First-principles data

Formula; Symmetry; Case; Method; Remark; Result
SnTiSe₄; I4̄; -; SevenNet-0+D3(BJ) (machine-learned potential); doubtful: it relaxed to a cell whose proportions differ from the given one's by over 8%; "elastic constant C44 11.91 GPa; highest zone-centre vibration of the computed cell 341.0 cm⁻¹"
GeSb₂S₄; -; two-dimensional crystal, parallel bilayer, S-on-Sb stacking; rev-vdW-DF2; -; theoretical band gap 0.00 eV
Ti₂TaNbMo₄; P2₁/m; (2+2) SL; DFT (PBE); -; density of states within about 0.4 eV of the Fermi level 1.043 states/eV per atom
Zn₂PI; -; two-dimensional crystal, double layer, interlayer rotation 180°, I at the P top site; PBE+D3(BJ); -; theoretical band gap 0.75 eV
FePdPt₂; P4/mmm; -; MACE-MPA-0 (machine-learned potential); -; volume 14.9 Å³/atom
MnFeCoNi2; Pm; 1 + 1 superlattice; DFT (PBE); -; formation energy 0.04 eV/atom
PdSnTe2; P21/m; -; DFT-LDA; -; theoretical band gap 0.00 eV
BiSbTe₃; -; two-dimensional crystal; HSE06 hybrid DFT; doubtful; electron affinity 4.14 eV
PtSSe; -; two-dimensional crystal, parallel bilayer, S-on-Pt stacking; HSE06 hybrid DFT; doubtful; ionization potential 5.42 eV
wurtzite GaSb; P63mc; -; DFT (PBEsol); -; volume 28.5 Å³/atom
GaAlBiSb; P3m1; (4+4) SL; DFT (PBEsol); -; theoretical band gap 0.00 eV
ZnMnSe2; P3m1; -; DFT (PBE); -; volume 24.8 Å³/atom